When a sheet of PbI2 is calculated with GGA-PBEsol, the average two-dimensional elastic modulus E2D is 13.50 N/m.
When monoclinic zirconium ditelluride (ZrTe2) in C2/m, monoclinic is calculated with WC, the electronic DOS in a window of about ±0.4 eV centered on the Fermi energy is 0.333 states/eV per atom.